{"formula": "aqueous cleavage of the Si-O bond of Si(C(CH3)3)(CH3)2-OSiH3 (a cluster model of a silylated oxide or low-k film) by acid hydrolysis with H3O⁺", "case": "3 extra explicit H2O, [etchant] = 1 M, direct route, no adduct", "xc": "ωB97M-V/C-PCM//B3LYP-D4", "remark": "this method missed its lab check; the change with temperature is unreliable; probably too high, as the hydronium must stay beside the bond", "log10 of the Eyring rate per bond in s⁻¹ (80 °C, 1 mol/L of etchant)": -5.3, "log10 of the Eyring rate per bond in s⁻¹ (160 °C, 1 mol/L of etchant)": -3.6}